Calculated properties

Si5GeN8 (Pm), +4.5% biaxial strain in the (001) plane, other dimensions held by GFN1-xTB (tight binding) -> calculated band gap 2.86 eV
ZrNi3GeSi3 (Pm) by DFT-PBEsol -> calculated band gap 0.00 eV
ordered Ga0.5Al0.5N (P3m1, #156), P3m1 site ordering, fraction of unlike pairs = 50% by HSE06@PBE -> calculated band gap 4.22 eV
PbBiInTe4 (I-4m2) by AM05 -> calculated band gap 0.00 eV
dicesium trisulfide (Cmc21, #36), +2% (010) biaxial strain, out-of-plane dimension fixed by r2SCAN+rVV10 -> calculated band gap 1.63 eV
ordered GaSe0.5S0.5 (R3m, #160) by GW (G₀W₀@PBE) -> calculated band gap 2.06 eV
MgCrPBr (Pmm2, #25), +3% [010]/[001] shear strain by revPBE -> calculated band gap 0.00 eV
In4Al2As5Sb (Cm) by DFT-PBEsol -> calculated band gap 0.15 eV
HfVO4 (Pc, #7), -3% (001) biaxial strain, out-of-plane dimension fixed by DFT (r2SCAN) -> calculated band gap 0.31 eV
Ba2Ag2PBi (P-6m2, #187), (11-20) biaxial strain, ε = +1.5% by DFT-PBEsol -> calculated band gap 0.00 eV
wurtzite magnesium monoxide (P63mc, #186), (0001) biaxial strain, ε = +0.75% by DFT-PBE -> calculated band gap 3.32 eV [experiment: unstrained MgO (Fm-3m): band gap = 7.6 eV]
Mo3Se4Te2 (P-3m1, #164) by hybrid DFT (HSE06) -> calculated band gap 0.00 eV